Simulation summary

We ran PBE on LiSbSe2 (space group Cm) (remark: without LO-TO splitting) and found that its highest phonon wavenumber at q = 0 (without LO–TO splitting) is 219 cm^-1.

We ran SevenNet-l3i5 (machine-learned potential) on orthorhombic IrCo5 (space group Amm2, orthorhombic) (remark: without LO-TO splitting) and found that its highest phonon wavenumber at q = 0 (without LO–TO splitting) is 299 cm^-1.